DFT results

Task: estimate the rev-vdW-DF2 result for SiH2Cl2_ad → SiHCl2_ad + H_ad on the (010) facet of ScSi terminated by both Sc and Si (axis lengths c < a < b) (remark: a much lower path may exist; it probably has a faster way to split; DFT didn't follow the whole path; a reactant or product has no intact minimum).
Answer: Si-H distance in the transition state (breaking bond) 1.49 Å, magnitude of the transition state's imaginary frequency (rigid slab) 159 cm-1, net Bader charge on the adsorbate in the transition state -0.39 e and zero-point correction to the forward barrier -0.01 eV

Q: What does rev-vdW-DF2 give for the SiH2I2* → SiHI2* + H* step on Si-terminated t-MoSi2(112) at a C6H6 precoverage of 1.8 nm⁻² (cell cross-section 1.65 nm^2)?
A: The Si-H distance in the transition state (breaking bond) is 1.56 Å, the magnitude of the transition state's imaginary frequency (rigid slab) is 135 cm-1, the net Bader charge on the adsorbate in the transition state is -0.23 e and the zero-point correction to the forward barrier is -0.07 eV.